amorphous InGaZnO4 generated with a cooling rate of 270 K/ps, O atom (bonded to 1 Ga and 3 Zn; 2.78 Å from the defect) at interstitial H (charge -1; as H on metal; nearest metals Zn at 1.6 Å, Zn at 1.8 Å, In at 2.7 Å, Zn at 3.2 Å and Zn at 3.6 Å) / LAK on r2SCAN geometries (remark: such values missed their lab check; a learned potential made the glass; the structure isn't a minimum in HSE06; usually not the lowest form at this charge) / electric quadrupole coupling constant C_Q of the O-17 nucleus -1.44 MHz
amorphous 1:2:1 indium-gallium-zinc oxide, O atom (bonded to 2 Ga and 1 Zn; 3.64 Å from the defect) at interstitial H (charge +1; as a hydroxyl; nearest metals Ga at 2.4 Å, Ga at 2.4 Å, Zn at 2.4 Å, Ga at 2.7 Å and Zn at 2.8 Å) / r²SCAN (remark: such values missed their lab check; a learned potential made the glass) / electric quadrupole coupling constant C_Q of the O-17 nucleus 6.03 MHz / asymmetry parameter η of the electric field gradient tensor 0.45